{"compound": "SiTeS(2 0 -1) slab", "space_group": "C2/m", "method": "r2SCAN", "remark": "perhaps lowered by a distortion", "specific surface energy [J/m²]": 0.04}
{"compound": "V5Si", "space_group": "Cmmm", "system": "(010) surface", "method": "r2SCAN", "specific surface energy [J/m²]": 2.26}
{"compound": "ReNb8(3 1 0) slab", "space_group": "I4/mmm", "method": "r2SCAN", "specific surface energy [J/m²]": 2.60}
{"compound": "CoNi3Si8", "space_group": "Pm-3m", "system": "(100) surface, no spin", "method": "r2SCAN", "specific surface energy [J/m²]": 1.96}
{"compound": "ZrB4", "space_group": "P4/mbm", "system": "(211) surface", "method": "r²SCAN+rVV10", "specific surface energy [J/m²]": 1.59}
{"compound": "chalcopyrite copper indium selenide(1 0 2) slab", "space_group": "I-42d", "method": "r²SCAN+rVV10", "specific surface energy [J/m²]": 0.59}
{"compound": "Ir2Sc2O7(3 3 1) slab", "space_group": "Fd-3m", "method": "r2SCAN", "specific surface energy [J/m²]": 1.63}
{"compound": "orthorhombic monostrontium ruthenate(1 1 1) slab", "method": "r2SCAN", "specific surface energy [J/m²]": 1.42}
{"compound": "In3BiTe3(4 0 -1) slab", "space_group": "Cm", "method": "r²SCAN+rVV10", "remark": "perhaps lowered by a distortion", "specific surface energy [J/m²]": 0.43}
{"compound": "NbHf3O(2 1 1) slab", "space_group": "Pm-3m", "method": "r²SCAN+rVV10", "specific surface energy [J/m²]": 2.39}
{"compound": "Ba2TiO4", "space_group": "P21/c", "system": "(010) surface", "method": "r2SCAN", "specific surface energy [J/m²]": 0.67}
{"compound": "TiMoTc2", "space_group": "Fm-3m", "system": "(221) surface", "method": "r²SCAN+rVV10", "specific surface energy [J/m²]": 3.59}
{"compound": "TiSc5N6(1 0 -1) slab", "space_group": "C2/m", "method": "r2SCAN", "specific surface energy [J/m²]": 1.38}
{"compound": "SnMnZnO4(1 1 0) slab", "space_group": "P4122", "method": "r²SCAN+U", "specific surface energy [J/m²]": 1.15}
{"compound": "half-Heusler LuPdBi", "space_group": "F-43m", "system": "(100) surface", "method": "r²SCAN+rVV10", "specific surface energy [J/m²]": 1.28}
{"compound": "TiRh2Sn2", "space_group": "Pmmn", "system": "(100) surface", "method": "r2SCAN", "specific surface energy [J/m²]": 1.21}